Compound & Case & Theory & Remark & Harmonic normal-mode frequency [cm-1] \\
\hline
Q³ α-cristobalite SiO₂(101) surface (4.9 SiOH nm⁻²) & band of the torsion of OH bonded to Si (mixed with the bend of OH bonded to Si; one mode per cell) at the reacting site after the step O-HfI3* + NH3 → O-HfI2(NH2)* + HI (earlier: HfI4 binds at O-H and loses I as HI), cell area 1.6 nm² & PBEsol & such values missed their lab check in r2SCAN+rVV10; another conformer than in r2SCAN+rVV10; the product may have lower forms & 938 \\